First-principles data

## the aqueous cleavage of the Si-Ge bond of Si(GeH3)(OH)2-GeH3 (a cluster model of SiGe) by HF with H3O⁺, 3 further explicit waters, etchant at 1 mol/L, its parts already together, associative path
ωB97M-V/C-PCM//B3LYP-D4 results
remark: this method missed its lab check; the change with temperature is unreliable; ωB97M-V's barriers for Ge and SiGe are far above those from measured etch rates
log10(k_Eyring/s⁻¹) per bond at 80 °C with 1 mol/L pre-associated etchant: -2.7

## Cu-for-Si substitution at the Σ11 (113)[1-10] symmetric tilt grain boundary in cubic fluorite-type NiSi₂, one solute atom per 0.72 nm²
RPBE results
remark: not checked against measurements; the solute relaxes over 1 Å off that site
energy of the solute at its most stable segregation site minus that on a substitutional site in bulk NiSi₂: 0.08 eV

## single H atom trapped in an O vacancy in low-density amorphous InGaZnO₄ (5.24 g cm⁻³), charge +1, with H bonded to Ga at 1.64 Å, Ga at 1.80 Å, and 2.67 Å from the nearest O
r2SCAN meta-GGA results
remark: a learned potential made the glass; this method's wavenumbers just missed their lab check
frequency of the highest harmonic H mode: 1627 cm^-1
net charge on H by Bader partitioning: -0.45 e

## amorphous ternary oxide containing gallium and zinc in a mole ratio of 1 to 5, Zn atom (bonded to 3 O and 1 H; to 4 O without the defect; 1.71 Å from the defect) at an O vacancy holding two H (charge 0; as two H on metals; the missing O was bonded to 2 Ga and 1 Zn; nearest metals Ga at 1.7 Å, Zn at 1.9 Å, Ga at 2.9 Å, Zn at 3.4 Å and Zn at 3.6 Å)
HSE06 on r²SCAN geometries results
remark: such values missed their lab check; a learned potential made the glass; includes a lasting rearrangement of the glass
C_Q(⁶⁷Zn): 12.6 MHz

## thermal ALD of Mo on Mo(110) from Mo(CH2CHCH2)4, then O2, then H2, doses: 10 Pa for 2 s then 100 Pa for 10 s then 100 Pa for 10 s, with 5 s purges
a mean-field microkinetic model on r²SCAN+rVV10//rev-vdW-DF2 (worse than guessing on published processes) results
remark: this model missed its lab check; the precursor already loosens a ligand as it lands; the model has no sink for the precursor's carbon, so any that stays limits growth; saturation is unsure, as dense layers rebuild the surface; no growth of Mo, with solid MoO2 favoured; that may be false, as this functional puts deposition too far uphill
net growth per cycle (GPC) of Mo at 100 °C: 0.00 atoms/nm²
net growth per cycle (GPC) of Mo at 200 °C: 0.00 atoms/nm²

## the product complex of the gas-phase oxygen transfer RhCl(CO) + N2O → RhOCl(CO) + N2, triplet
PW6B95-D3(BJ)//ωB97X-D3(BJ) results
remark: not checked against measurements
298 K enthalpy referenced to the isolated reactants: -156.4 kJ mol⁻¹

## amorphous Al₂O₃ surface bearing 7.2 OH groups per nm², reaction MoCl5 → MoCl4* + Cl* at a full inhibitor layer of benzotriazole (bound by benzotriazole + OH* → C6H4N3* + H2O; 3.6 per nm²), less one molecule per cell,, 1.11 nm² cell, gas at 10 Pa
transition-state theory on HSE06-D3(BJ)//r²SCAN+rVV10 results
remark: not checked against measurements; a product has no bond to the surface, and might desorb; an unconfirmed saddle; one patch of a glass that a learned potential made; other bonds change too; the slab has a lower form; with estimated vibrations
log10(k_−1/s⁻¹) for the reverse step at 400 °C: 0.7

## CH₃C_ads → CH₂C_ads + H_ads on aluminum-terminated RuAl(100)
harmonic transition-state theory on r²SCAN+rVV10//rev-vdW-DF2 results
remark: the same calculation in rev-vdW-DF2 missed its lab check on barriers
log10 of the forward rate coefficient in s⁻¹ at 200 °C: 5.7
log10 of the forward rate coefficient in s⁻¹ at 300 °C: 6.9
log10 of the forward rate coefficient in s⁻¹ at 400 °C: 7.8
log10 of the reverse rate constant in s⁻¹ at 300 °C, per site at unit coverages: 8.1

## interstitial hydrogen near the interfaces of Si₃N₄ with the two polar faces of Al₀.₂₅Ga₀.₇₅N, 1.7 Å into the amorphous Si3N4 from interface 1, the metal face, (0001), of Al0.25Ga0.75N against Si3N4, bonded to 1 N at charge +1, bonded to 1 Ga at charge -1
r2SCAN meta-GGA results
remark: one site in one model; the defect moves or rebonds away from this site; the same calculation in HSE06 missed its lab check
+1/-1 trap level above the Al₀.₂₅Ga₀.₇₅N valence band edge: 2.49 eV

## gaseous Co(CO)(NO)(SMe2), name: carbonyl(dimethyl sulfide)(nitrosyl)cobalt
binary-encounter-Bethe (BEB) theory on Hartree-Fock orbitals with an ωB97M-V threshold results
remark: not checked against measurements; its ionization threshold is unsure; Hartree-Fock's electronic state may differ from DFT's; spin-contaminated
total electron impact ionisation cross-section at 8 eV: 0.145 Å²
total electron impact ionisation cross-section at 10 eV: 0.386 Å²
total electron impact ionisation cross-section at 12 eV: 0.794 Å²
total electron impact ionisation cross-section at 15 eV: 1.74 Å²
total electron impact ionisation cross-section at 20 eV: 4.37 Å²
total electron impact ionisation cross-section at 30 eV: 9.33 Å²

## Σ3 [1-10] (44-5)/(-2-27) asymmetric tilt boundary in fcc copper
r2SCAN meta-GGA results
remark: this method missed its lab check
grain boundary formation energy: 0.683 J m⁻²
V_exc per unit area: 0.22 Å

## protonolysis reaction MoCl₅ + (CH₃)₃CNH₂ → Mo((CH₃)₃CNH)Cl₄ + HCl in the gas phase
transition-state theory with Eckart tunneling on r²SCAN-D4//ωB97X-D3(BJ) results
remark: the same calculation in ωB97M-V missed its lab check on rates
log10 rate constant (cm3 molecule-1 s-1, 100 °C, high-P limit): -17.0
log10 rate constant (cm3 molecule-1 s-1, 200 °C, high-P limit): -16.7
log10 rate constant (cm3 molecule-1 s-1, 300 °C, high-P limit): -16.5
log10 rate constant (cm3 molecule-1 s-1, 400 °C, high-P limit): -16.3

## step in which adsorbed RhCl(CO)₂ and adsorbed H react to give adsorbed Rh(CO)₂ and adsorbed HCl on Al/Rh-terminated RhAl(110)
harmonic transition-state theory on RPBE//rev-vdW-DF2 results
remark: only an estimate, as no saddle converged
log10 of the forward rate constant in s⁻¹ at 200 °C, per site at unit coverages: -1.7
log10 of the forward rate constant in s⁻¹ at 300 °C, per site at unit coverages: 1.1
log10 of the forward rate constant in s⁻¹ at 400 °C, per site at unit coverages: 3.0
log10 of the reverse rate constant in s⁻¹ at 300 °C, per site at unit coverages: 3.0

## CaAl₄ (I4/mmm), (110) top surface, current in that plane and perpendicular to [1-10], single crystal with fully diffuse surfaces
r²SCAN + a Boltzmann size-effect model results
remark: not checked against measurements; its bulk resistivity comes from a calculation that missed its lab check
thin-film resistivity at 295 K and 5 nm thickness: 95.4 μΩ·cm
thin-film resistivity at 295 K and 10 nm thickness: 72.3 μΩ·cm
thin-film resistivity at 295 K and 20 nm thickness: 60.0 μΩ·cm

## wurtzite aluminum nitride (P6₃mc), interstitial carbon
r²SCAN with HSE06 band edges results
remark: a lower state may be missing; the host's gap may be too narrow
(1−/2−) level relative to the valence band maximum: 4.40 eV
(1−/2−) level's depth below the conduction band minimum: 1.20 eV

## amorphous Ta₂O₅ surface bearing 4.7 OH groups per nm², MoOCl4 adsorbed, 1.27 nm² cell
ωB97M-V//r²SCAN+rVV10 results
remark: not checked against measurements; includes a surface proton's move; one patch of a glass that a learned potential made; the slab has a lower form
molecular adsorption energy, E(surface + molecule) − E(surface) − E(molecule): -1.65 eV

## dimerized Ge(100) slab (2×1 reconstruction, one terminal H per dimer atom), band of the torsion of CH3 bonded to N (mixed with the skeletal bend at Hf bonded to Ge and three N; 3 modes per cell) at the reacting site after the step Ge-H* + Hf(NMe2)4 → Ge-Hf(NMe2)3* + HNMe2, 1.3 nm² cell
r²SCAN+rVV10 results
remark: the product may have lower forms
lowest harmonic frequency in the band: 314 cm^-1
harmonic frequency ω of the band's highest-frequency mode: 338 cm^-1

## amorphous MoO₃ with an OH density of 4.1 nm⁻², as a model of native Mo oxide, reaction EtOH → OEt* + H* (by O-H scission; EtOH = ethanol), 1.46 nm² cell
r²SCAN+rVV10 results
remark: one patch of a glass that a learned potential made
q_B(reacting Mo, TS) from Bader charge analysis: 2.76 e
q_B(reacting H, TS) from Bader charge analysis: 0.65 e

## uncovered (111) face of CoSi₂ with a terminal silicon–cobalt–silicon trilayer, O atom (bonded to C; O-C 1.14 Å) of intact adsorbed CoCp(CO)2, coverage 0.91 per nm²
r²SCAN+rVV10 results
remark: partly dissociated, with a bond stretched by over 18%
height relative to the topmost heavy atom of the surface before adsorption: 2.8 Å

## α-cristobalite SiO₂(101) with 4.9 Q³ silanols/nm², N atom (in C4H12NSi; bonded to H, C and Si; accepting an H bond from O, donating an H bond to O) of the adsorbed product of the step O-H* + SiH2(NHtBu)2 → O-SiH2(NHtBu)* + tBuNH2, coverage 0.61 per nm²
PBEsol ΔSCF on r²SCAN+rVV10 geometries results
remark: its lab check passed, but had no case like this; the product may have lower forms
N 1s BE (vs. E_vac of the adsorbate-free surface, one-point calibration to experiment): 404.14 eV

## gas-phase reaction PdCp(allyl) + HF → Pd(allyl)F + CpH
PBE0-D3(BJ) results
absolute value of the TS imaginary frequency: 878 cm^-1
length of the F-H bond being cleaved at the first-order saddle point: 1.182 Å
length of the Pd-C bond being cleaved at the first-order saddle point: 3.070 Å
R_TS(C-H) for bond formation: 1.368 Å
R_TS(Pd-F) for bond formation: 2.101 Å

## beta-silicon nitride (P6₃/m), magnesium substitutional on silicon paired with a vacancy on the nitrogen sublattice, charge -2, spin 1/2, on the N site with 3 Si at a mean 1.73 Å, about Cs symmetry, nucleus: N with 3 Si at 1.72 to 1.78 Å, 1.78 Å from the atom with the most spin
HSE06 hybrid DFT results
a_iso(¹⁴N): 7.94 MHz
¹⁴N anisotropic hyperfine constant b (A∥ = a + 2b): 0.62 MHz
e²Qq/h (¹⁴N): -2.36 MHz
η_EFG: 0.06
∫(ρ↑ − ρ↓) dV over the atom's Voronoi cell: 0.011 electrons
N_s↑ − N_s↓ in the atom's PAW sphere: 0.002 electrons

## polar orthorhombic (Pca21) HfO2 with Gd on 12.5% of the cation sites, Ge on 6.25% of the cation sites and compensating vacancies on 3.12% of the O sites, stress-free, one quasi-random Hf26Gd4Ge2O62 cell
r2SCAN meta-GGA results
remark: not checked against measurements
VRH bulk modulus: 194 GPa
isotropic aggregate shear modulus, (G_V + G_R)/2: 86 GPa

## pristine W(110) compared with an amorphous Si₃N₄ surface carrying 4.3 NH₂ and 4.3 NH groups per nm², initial uptake of MoCl5 after the inhibitor (dimethylamino)dimethyl(octyl)silane (100 Pa; a full layer wherever it stays), precursor at 10 Pa
transition-state theory on r²SCAN+rVV10 (no better than guessing on published processes) results
remark: this method missed its lab check on sticking probabilities; first steps on ideal surfaces, not a film's selectivity; one patch of a glass that a learned potential made; the slab has a lower form; this approach missed its lab check on selectivity; uptake on Si3N4 may be too high; uptake on W(110) may be too high
log10 of the relative uptake rate on W(110) versus Si₃N₄ at 250 °C: 0.0
log10 of the relative uptake rate on W(110) versus Si₃N₄ at 400 °C: 0.1